Simulation summary

cubic Laves phase UIr₂; GGA-PBEsol; energy of formation -0.49 eV/atom
lutetium disilicide (I4₁/amd); optB88-vdW; energy of formation -0.34 eV/atom
TaCoCu₂ (Pmmn); SevenNet-l3i5 (machine-learned potential); energy of formation -0.08 eV/atom
LiSbSe₂ (R3̄m); HSE (remark: doubtful: it includes the strain energy of another functional's geometry); energy of formation -0.67 eV/atom
cubic PbZrO3 (Pm-3m); LDA; energy of formation -2.68 eV/atom
Ga₄NPSb₂ (R3m); GGA-PBEsol; energy of formation 0.02 eV/atom
lead molybdate (I4₁/amd); LDA (remark: doubtful: it includes the strain energy of another functional's geometry); energy of formation -2.02 eV/atom; vs experiment: PbMoO4 (wulfenite, I41/a): formation enthalpy = -1051.9 kJ/mol, or -1.817 eV/atom (298.15 K)
HfRhPdZn (I-4m2); LDA (remark: doubtful: it includes the strain energy of another functional's geometry); energy of formation -0.76 eV/atom
AsIn₂AlO₆ (R3); r²SCAN-L (remark: doubtful: it includes the strain energy of another functional's geometry); energy of formation -1.86 eV/atom
Nb₄GaTe₈ (F4̄3m); MACE-MPA-0 (machine-learned potential); energy of formation -0.48 eV/atom
Cu₂SnS₂Te (Imm2); mBEEF (remark: doubtful: it includes the strain energy of another functional's geometry); energy of formation -0.26 eV/atom
Sn₃Zn₂CdS₃Se₃ (Cm); HSE; energy of formation -0.48 eV/atom